DFT results

| formula | system | method | Bader charge of the reacting Ru atom at the transition state [e] | Bader charge of the reacting C atom at the transition state [e] | Bader charge of the reacting S atom at the transition state [e] |
|---|---|---|---|---|---|
| Ru(0001) (clean surface) | reaction C8H17S* → C8H17* + S* at a full inhibitor layer of 1-octanethiol (bound by OctSH → C8H17S* + ½ H2; 5.7 per nm²), 1.57 nm² cell | r²SCAN+rVV10 | 0.12 | -0.14 | -0.43 |